| compound | space group | case | method | remark | result |
|---|---|---|---|---|---|
| monoclinic ordered Sc$_{0.8}$In$_{0.2}$N | C2/m | substitutional C impurity at the N site (C$_\text{N}$) (next to 2 In and 4 Sc), 1 out of 15 | optB88-vdW | doubtful: it includes the strain energy of another functional's geometry | substitution energy 4.15 eV |
| Pt4Pd | C2/m | under +0.5% of biaxial strain in the (001) plane ({311} on the underlying cubic axes) | DFT-PBEsol | doubtful | density of states within about 0.4 eV of the Fermi energy 1.503 states/eV per atom |
| monoclinic Al$_8$Cd$_2$PtNi | P2/m | - | DFT-PBEsol | - | density of states within about 0.4 eV of the Fermi energy 0.312 states/eV per atom |
| monoclinic AlScYN$_3$ | P2/m | - | DFT-PBEsol | - | atomic volume 11.3 Å³ per atom |